Relaxed structures from a DFT study of Mg on Al's site at the P core of the 30° Shockley partial in AlP (F-43m)

They can include metastable forms and reference structures, such as a clean host or a free molecule. Learned potentials proposed many of the starting structures, and made any amorphous part.

The defect in the dipole's cell (Al287MgP288, net moment 1 μB), relaxed in r2SCAN:
576
Lattice="20.7067 -18.9869 0.9243 19.6401 18.9869 -0.847 0 0 15.4947" pbc="T T T"
P 12.065 9.083 -0.369
Al 14.317 9.864 -0.255
Al 27.741 9.87 -0.298
P 16.595 5.914 -0.207
P 23.319 5.912 -0.168
Al 18.834 6.696 -0.17
Al 25.545 6.703 -0.217
P 18.814 9.069 -0.184
P 25.518 9.068 -0.223
Al 21.051 9.855 -0.176
P 14.344 12.244 -0.231
Al 16.596 13.027 -0.154
Al 23.286 13.016 -0.167
Al 23.381 3.545 -0.109
P 21.054 12.227 -0.141
P 16.658 15.401 -0.069
P 23.307 15.386 -0.09
Al 14.663 0.372 0.046
Al 21.277 0.384 0.028
Al 18.91 16.205 -0.044
Al 25.943 -2.764 0.223
P 12.549 -0.514 0.193
Al 12.574 -2.835 0.307
P 28.294 -6.704 0.368
P 30.561 -3.477 0.367
Al 10.361 -6.076 0.463
Al 30.54 -5.877 0.458
P 10.401 -3.761 0.486
P 8.101 -6.767 0.58
Al 5.885 -2.793 0.694
Al 32.831 -2.725 0.787
P 5.895 -0.414 0.859
Al 3.753 0.43 0.941
P 39.793 -0.405 1.02
Al 37.574 0.395 1.075
P 32.994 -0.364 1.155
P 4.08 2.785 1.162
Al 6.365 3.547 1.22
P 6.417 5.923 1.322
Al 33.313 3.623 1.414
P 33.353 5.98 1.455
Al 8.679 6.69 1.489
Al 10.941 9.894 1.546
P 11.016 2.692 1.571
P 31.087 2.92 1.572
P 13.208 5.906 1.633
Al 28.883 6.76 1.606
P 28.871 9.114 1.622
P 9.224 -0.613 1.697
Al 13.253 3.525 1.693
P 26.673 5.926 1.711
Al 15.454 6.695 1.715
P 15.445 9.073 1.694
Al 17.69 9.858 1.75
Al 24.401 9.854 1.723
P 17.792 2.756 1.813
P 24.511 2.756 1.83
Al 20.024 3.542 1.833
Al 26.726 3.557 1.773
P 19.964 5.912 1.774
Al 22.197 6.698 1.769
P 22.17 9.068 1.758
P 17.707 12.233 1.784
P 24.395 12.22 1.754
Al 19.948 13.024 1.804
P 29.007 -0.42 1.866
Al 24.643 0.388 1.947
P 19.998 15.398 1.887
Al 22.236 16.203 1.87
P 15.744 -0.402 2.029
P 22.426 -0.409 1.969
Al 11.356 0.351 1.974
Al 17.952 0.39 1.984
P 18.087 -16.219 2.122
Al 20.324 -15.418 2.086
P 20.329 -3.562 2.101
Al 15.854 -2.77 2.137
Al 22.561 -2.775 2.106
P 20.391 -13.046 2.164
Al 22.635 -12.257 2.171
Al 15.943 -12.235 2.224
P 15.945 -9.871 2.249
P 22.656 -9.883 2.199
Al 18.177 -9.085 2.204
Al 24.901 -9.099 2.24
P 18.154 -6.717 2.187
P 24.893 -6.724 2.213
Al 20.387 -5.93 2.169
P 27.094 -3.56 2.193
Al 29.332 -2.74 2.233
Al 31.063 0.646 2.166
Al 13.685 -5.961 2.283
Al 27.135 -5.932 2.281
P 13.651 -3.606 2.256
Al 9.225 -2.911 2.341
P 29.405 -9.904 2.377
Al 11.471 -9.111 2.384
P 11.459 -6.756 2.421
P 31.668 -6.698 2.423
Al 6.982 -5.985 2.528
Al 33.928 -5.941 2.622
P 6.993 -3.625 2.584
P 33.982 -3.565 2.705
Al 7.226 0.383 2.661
Al 36.252 -2.784 2.799
P 2.724 -0.407 2.884
Al 0.52 0.403 2.925
P 36.46 -0.415 2.994
Al 34.245 0.369 3.083
P 7.534 2.714 3.146
P 34.39 2.758 3.312
Al 9.826 3.448 3.448
P 9.815 5.85 3.448
Al 32.241 6.749 3.414
Al 30.031 3.681 3.549
P 29.996 6.027 3.535
Al 12.06 6.681 3.549
P 12.064 9.075 3.504
P 25.527 9.079 3.649
Al 14.314 9.861 3.62
Al 27.753 9.882 3.573
P 14.337 12.242 3.645
P 14.399 2.745 3.677
P 27.857 2.759 3.696
Al 16.646 3.534 3.732
P 16.59 5.908 3.667
P 23.327 5.917 3.703
Al 18.832 6.696 3.703
Al 25.553 6.712 3.652
P 18.815 9.07 3.688
Al 21.053 9.86 3.697
P 21.065 12.234 3.731
Al 16.588 13.024 3.723
Al 23.301 13.028 3.705
Al 27.965 0.374 3.839
P 21.165 2.755 3.778
Al 23.387 3.547 3.76
P 16.642 15.399 3.812
P 23.354 15.405 3.779
Al 18.892 16.2 3.835
P 19.104 -0.406 3.912
P 25.747 -0.407 3.91
Al 14.537 0.381 3.919
Al 21.314 0.388 3.899
P 21.426 -16.211 4.018
Al 23.677 -15.414 4.028
Al 19.209 -2.773 4.033
P 12.279 -0.418 4.049
Al 16.975 -15.422 4.073
P 17.042 -13.048 4.144
P 23.749 -13.041 4.112
Al 19.276 -12.253 4.108
P 19.292 -9.88 4.137
Al 21.53 -9.092 4.132
P 21.514 -6.72 4.113
Al 17.039 -5.935 4.129
Al 23.754 -5.936 4.136
P 16.989 -3.569 4.066
P 23.701 -3.566 4.063
Al 25.937 -2.768 4.098
Al 26.002 -12.259 4.172
P 26.034 -9.879 4.19
Al 14.834 -9.099 4.203
P 14.817 -6.741 4.2
P 28.297 -6.697 4.24
P 30.573 -3.461 4.231
Al 12.499 -2.781 4.158
P 12.606 -9.887 4.29
Al 28.284 -9.088 4.289
Al 10.313 -5.925 4.344
Al 30.543 -5.866 4.327
P 10.266 -3.528 4.369
P 8.098 -6.742 4.454
Al 5.957 -2.795 4.562
Al 32.866 -2.756 4.646
P 6.202 -0.418 4.671
Al 3.947 0.395 4.779
Al 31.126 0.645 4.772
P 39.741 -0.41 4.914
Al 37.534 0.398 4.969
P 4.114 2.766 5.024
P 33.193 -0.429 5.053
Al 6.383 3.539 5.079
P 6.426 5.918 5.182
Al 33.341 3.628 5.274
P 33.364 5.984 5.333
Al 8.686 6.681 5.351
Al 10.94 9.894 5.416
P 10.979 2.681 5.484
P 31.135 2.899 5.463
P 13.2 5.894 5.513
Al 28.882 6.766 5.487
P 28.872 9.12 5.499
Al 13.242 3.512 5.587
Al 26.725 3.559 5.618
P 19.967 5.913 5.645
P 26.673 5.929 5.582
Al 15.451 6.689 5.59
Al 22.199 6.7 5.638
P 15.444 9.067 5.566
P 22.17 9.069 5.63
Al 17.69 9.855 5.622
Al 24.402 9.854 5.594
P 24.394 12.22 5.631
P 17.801 2.757 5.685
P 24.51 2.758 5.702
Al 20.033 3.544 5.703
P 17.71 12.231 5.654
Al 19.952 13.025 5.674
Al 22.245 16.209 5.73
P 15.748 -0.409 5.827
P 29.192 -0.354 5.778
Al 17.96 0.391 5.817
Al 24.637 0.39 5.833
P 20.007 15.399 5.751
P 22.425 -0.409 5.856
P 18.076 -16.216 5.996
Al 20.314 -15.414 5.962
P 20.387 -13.042 6.038
Al 22.629 -12.246 6.046
Al 20.39 -5.931 6.047
P 20.334 -3.563 5.983
Al 15.857 -2.776 5.988
Al 22.564 -2.776 5.984
Al 11.238 0.369 6.049
Al 15.952 -12.235 6.098
P 15.951 -9.874 6.132
P 22.656 -9.874 6.073
Al 18.181 -9.085 6.081
Al 24.902 -9.089 6.115
P 18.158 -6.718 6.068
P 24.901 -6.712 6.087
Al 13.687 -5.953 6.131
P 13.644 -3.588 6.069
P 27.12 -3.535 6.062
Al 29.363 -2.701 6.1
P 29.408 -9.911 6.243
Al 11.473 -9.112 6.226
P 11.463 -6.757 6.228
Al 27.145 -5.913 6.151
P 31.665 -6.697 6.294
Al 6.982 -5.989 6.413
Al 9.203 -2.894 6.424
Al 33.926 -5.945 6.503
P 6.979 -3.63 6.495
P 33.975 -3.567 6.597
Al 36.244 -2.781 6.684
P 2.766 -0.399 6.686
Al 7.117 0.416 6.73
Al 0.552 0.403 6.756
P 36.434 -0.409 6.91
Al 34.23 0.426 6.998
P 7.503 2.755 7.039
P 9.208 -0.583 7.089
P 34.402 2.791 7.195
P 9.808 5.873 7.323
Al 32.239 6.765 7.284
Al 9.809 3.478 7.353
Al 30.01 3.638 7.394
P 30.006 5.995 7.405
Al 12.059 6.69 7.426
P 12.065 9.082 7.375
Al 27.744 9.875 7.447
P 16.599 5.921 7.541
Al 25.548 6.706 7.524
P 25.521 9.072 7.523
Al 14.319 9.859 7.494
P 14.347 12.238 7.517
P 14.43 2.755 7.55
P 27.831 2.785 7.567
Al 23.385 3.548 7.631
Al 16.665 3.551 7.604
P 23.322 5.916 7.577
Al 18.839 6.702 7.576
P 18.816 9.073 7.562
Al 21.053 9.859 7.57
P 21.058 12.231 7.605
Al 16.597 13.023 7.594
Al 23.29 13.02 7.58
Al 28.007 0.427 7.667
P 21.162 2.755 7.653
P 16.662 15.398 7.68
P 23.313 15.39 7.655
Al 18.914 16.203 7.706
P 12.539 -0.448 7.837
P 19.07 -0.402 7.781
P 25.794 -0.397 7.772
Al 14.7 0.397 7.771
Al 21.289 0.386 7.771
P 21.436 -16.211 7.882
Al 23.687 -15.415 7.888
P 16.971 -3.561 7.938
P 23.713 -3.558 7.937
Al 19.195 -2.77 7.904
Al 16.993 -15.413 7.954
P 17.048 -13.042 8.023
P 23.752 -13.042 7.975
Al 26.006 -12.265 8.038
Al 19.282 -12.248 7.986
P 19.298 -9.877 8.014
Al 21.535 -9.088 8.009
P 21.522 -6.717 7.99
Al 17.028 -5.929 8.002
Al 23.761 -5.931 8.011
Al 12.567 -2.819 8.025
Al 25.951 -2.763 7.965
P 26.034 -9.883 8.059
Al 14.824 -9.089 8.073
P 14.8 -6.726 8.067
P 28.294 -6.697 8.11
P 30.559 -3.471 8.109
P 12.587 -9.86 8.166
Al 28.283 -9.087 8.154
Al 10.366 -6.072 8.209
Al 30.54 -5.874 8.201
P 10.402 -3.749 8.223
P 8.106 -6.759 8.327
Al 5.891 -2.791 8.443
Al 32.833 -2.754 8.525
P 5.938 -0.409 8.586
Al 3.781 0.428 8.679
P 39.809 -0.408 8.777
Al 37.596 0.396 8.83
P 33.042 -0.383 8.899
P 4.086 2.786 8.905
Al 6.366 3.554 8.971
P 6.418 5.93 9.063
Al 33.345 3.634 9.156
P 33.358 5.987 9.203
Al 8.676 6.708 9.221
P 11.027 2.718 9.33
P 31.107 2.937 9.345
Al 28.881 6.768 9.348
Al 10.942 9.897 9.29
P 9.27 -0.583 9.365
P 13.215 5.919 9.383
P 15.449 9.078 9.443
P 28.872 9.122 9.369
Al 13.267 3.542 9.456
Al 26.717 3.565 9.508
P 19.968 5.917 9.52
P 26.672 5.933 9.457
Al 15.462 6.702 9.466
Al 22.199 6.704 9.513
P 22.174 9.073 9.504
Al 17.694 9.861 9.498
Al 24.405 9.861 9.468
P 17.712 12.236 9.532
P 24.402 12.229 9.5
P 17.8 2.761 9.563
P 24.507 2.759 9.575
Al 20.03 3.547 9.579
Al 19.953 13.026 9.552
P 20.006 15.4 9.635
Al 22.245 16.205 9.619
P 15.753 -0.4 9.749
P 22.427 -0.407 9.717
P 29.048 -0.407 9.67
Al 11.397 0.379 9.704
Al 17.959 0.394 9.714
Al 24.644 0.392 9.688
Al 31.108 0.651 9.727
Al 20.332 -15.416 9.835
P 18.097 -16.217 9.871
P 20.395 -13.044 9.913
Al 22.638 -12.254 9.92
P 22.659 -9.88 9.948
P 18.156 -6.715 9.937
Al 20.389 -5.928 9.918
P 20.332 -3.559 9.85
P 27.103 -3.551 9.941
Al 15.855 -2.768 9.875
Al 22.563 -2.773 9.854
Al 15.95 -12.231 9.971
P 15.948 -9.868 9.999
Al 18.18 -9.082 9.952
Al 24.904 -9.095 9.988
P 24.897 -6.719 9.962
Al 13.684 -5.949 10.015
Al 27.141 -5.928 10.028
P 13.647 -3.59 9.974
Al 29.348 -2.754 9.991
P 29.404 -9.891 10.112
Al 11.471 -9.098 10.132
Al 9.239 -2.883 10.079
P 11.457 -6.74 10.172
P 31.669 -6.695 10.167
Al 6.989 -5.972 10.275
P 7.008 -3.609 10.329
Al 33.931 -5.946 10.369
Al 7.261 0.404 10.39
P 33.984 -3.568 10.451
Al 36.258 -2.791 10.547
P 2.751 -0.406 10.627
P 36.467 -0.419 10.745
Al 0.542 0.403 10.675
Al 34.273 0.393 10.82
P 7.547 2.733 10.885
P 34.407 2.77 11.059
Al 9.833 3.515 11.199
P 9.808 5.904 11.172
Al 32.244 6.757 11.16
P 12.068 9.09 11.249
Al 29.998 3.701 11.293
P 29.995 6.038 11.28
Al 12.064 6.699 11.298
Al 27.754 9.893 11.319
P 14.409 2.756 11.427
P 27.835 2.775 11.444
P 16.597 5.917 11.416
P 23.325 5.92 11.45
Al 25.549 6.719 11.398
P 18.819 9.074 11.437
P 25.528 9.086 11.396
Al 14.319 9.869 11.369
Al 21.057 9.863 11.445
P 14.341 12.249 11.394
P 21.16 2.756 11.526
Al 16.648 3.542 11.482
Al 23.38 3.551 11.505
Al 18.837 6.7 11.451
P 21.07 12.237 11.479
Al 16.592 13.026 11.471
Al 23.306 13.032 11.453
P 23.362 15.408 11.527
Al 14.55 0.383 11.642
Al 21.299 0.389 11.641
Al 27.93 0.401 11.598
P 16.647 15.4 11.561
Al 18.897 16.201 11.582
P 12.35 -0.417 11.696
P 19.088 -0.404 11.657
P 25.735 -0.409 11.657
P 21.433 -16.211 11.766
Al 16.996 -15.415 11.822
Al 23.684 -15.415 11.776
P 16.981 -3.563 11.812
P 23.701 -3.565 11.812
Al 19.201 -2.77 11.778
Al 25.938 -2.773 11.848
P 17.045 -13.042 11.894
P 23.754 -13.042 11.859
Al 26.007 -12.259 11.921
Al 19.281 -12.249 11.857
P 19.293 -9.877 11.886
P 26.035 -9.879 11.937
Al 14.832 -9.088 11.948
Al 21.532 -9.09 11.881
P 14.811 -6.728 11.94
P 21.515 -6.718 11.863
Al 17.034 -5.929 11.875
Al 23.756 -5.936 11.886
Al 12.507 -2.748 11.883
P 12.604 -9.88 12.036
Al 28.285 -9.089 12.035
P 28.296 -6.699 11.988
P 30.57 -3.476 11.987
Al 10.311 -5.889 12.094
Al 30.544 -5.881 12.078
P 10.263 -3.483 12.124
P 8.102 -6.731 12.2
Al 5.968 -2.788 12.313
Al 32.857 -2.774 12.387
P 6.236 -0.413 12.41
Al 3.972 0.393 12.526
P 39.745 -0.409 12.657
Al 37.537 0.4 12.72
Al 31.086 0.652 12.7
P 33.147 -0.418 12.75
P 4.119 2.765 12.771
Al 6.389 3.535 12.829
P 6.431 5.917 12.929
Al 33.353 3.632 13.02
P 33.359 5.986 13.079
Al 8.689 6.69 13.1
P 10.956 2.798 13.17
P 31.124 2.921 13.193
Al 28.874 6.776 13.234
P 28.869 9.127 13.243
Al 10.943 9.896 13.166
Al 13.21 3.534 13.317
P 13.212 5.918 13.258
P 26.666 5.937 13.329
Al 15.456 6.702 13.338
P 15.45 9.079 13.314
Al 24.399 9.851 13.344
P 17.797 2.756 13.435
P 24.496 2.759 13.448
Al 26.705 3.57 13.373
P 19.965 5.912 13.394
Al 22.197 6.698 13.388
P 22.168 9.066 13.378
Al 17.694 9.861 13.37
P 17.714 12.235 13.403
P 24.389 12.215 13.38
Al 19.955 13.027 13.422
P 29.144 -0.373 13.522
Al 20.027 3.542 13.454
P 20.009 15.4 13.499
Al 22.249 16.209 13.477
P 15.732 -0.404 13.581
P 22.403 -0.411 13.599
Al 17.942 0.388 13.569
Al 24.611 0.392 13.577
P 18.081 -16.215 13.748
Al 20.321 -15.414 13.711
P 20.325 -3.562 13.73
Al 15.842 -2.768 13.735
Al 22.556 -2.777 13.731
P 20.39 -13.042 13.787
Al 15.95 -12.231 13.846
Al 22.633 -12.248 13.794
P 22.658 -9.875 13.82
Al 18.178 -9.082 13.828
P 18.152 -6.715 13.815
P 24.9 -6.715 13.836
Al 20.385 -5.93 13.794
P 13.631 -3.579 13.811
P 27.116 -3.54 13.814
Mg 11.209 0.384 13.785
P 15.946 -9.868 13.877
Al 24.905 -9.092 13.864
Al 13.682 -5.939 13.875
Al 27.146 -5.921 13.904
Al 29.363 -2.73 13.862
P 29.409 -9.904 13.992
Al 11.47 -9.103 13.971
P 11.459 -6.747 13.972
P 31.668 -6.697 14.045
Al 6.976 -5.994 14.161
P 6.971 -3.643 14.243
Al 9.185 -2.87 14.208
Al 33.925 -5.936 14.25
P 33.969 -3.554 14.346
Al 36.241 -2.779 14.429
P 2.769 -0.398 14.427
Al 0.554 0.402 14.5
Al 7.104 0.398 14.513
P 36.4 -0.404 14.641
Al 34.187 0.427 14.76
P 7.495 2.747 14.789
P 9.142 -0.608 14.948
P 34.39 2.79 14.944
Al 32.235 6.763 15.035
Al 9.805 3.485 15.061
P 9.802 5.883 15.08
P 30 6 15.143
Al 29.993 3.644 15.155
Al 12.056 6.691 15.169
P 14.407 2.74 15.284
P 27.816 2.785 15.306
Al 16.641 3.54 15.348
Al 27.964 0.426 15.424
P 21.157 2.752 15.403
P 19.056 -0.402 15.536
P 25.76 -0.401 15.505
P 21.437 -16.212 15.631
Al 23.69 -15.417 15.635
Al 16.984 -15.414 15.701
P 23.755 -13.044 15.723
Al 19.278 -12.25 15.732
P 21.518 -6.719 15.735
Al 17.022 -5.926 15.75
P 16.961 -3.558 15.686
P 23.706 -3.562 15.683
Al 19.186 -2.769 15.653
P 17.044 -13.043 15.769
Al 26.012 -12.271 15.786
P 19.295 -9.879 15.759
P 26.036 -9.888 15.808
Al 14.82 -9.084 15.821
Al 21.533 -9.09 15.755
P 14.793 -6.719 15.815
Al 23.757 -5.934 15.758
P 12.584 -9.861 15.908
Al 28.285 -9.095 15.909
